Calculated properties

Task: estimate the PET-OMat-S (machine-learned potential) result for TiCu3 (P4/mmm).
Answer: bulk modulus 123 GPa

Q: What does PBEsol give for KVTe3 (C222_1)?
A: The bulk modulus is 24 GPa.

Q: What does EAM (force field) give for Ta4CuNi2 (Cmmm)?
A: The bulk modulus is 137 GPa.

Task: estimate the PBEsol result for Cu2NiPbO4 (P2/m) (remark: not the ground state).
Answer: bulk modulus 123 GPa